low-density non-crystalline InGaZnO4 (mass density 5.53 g/cm³), O atom (of a hydroxyl; neighbours Zn at 1.87 Å (which has 4 O), Zn at 1.93 Å (4 O); H at 0.989 Å; 0.99 Å from the defect) at interstitial H (charge +1; as a hydroxyl; nearest metals Zn at 2.4 Å, Zn at 2.5 Å, Zn at 2.7 Å, In at 3.1 Å and Ga at 3.4 Å) by r2SCAN (remark: such values missed their lab check; a learned potential made the glass; includes a lasting rearrangement of the glass; the sign means little, as η is near 1) -> quadrupole coupling C_Q of ¹⁷O 4.97 MHz, field-gradient asymmetry η 0.87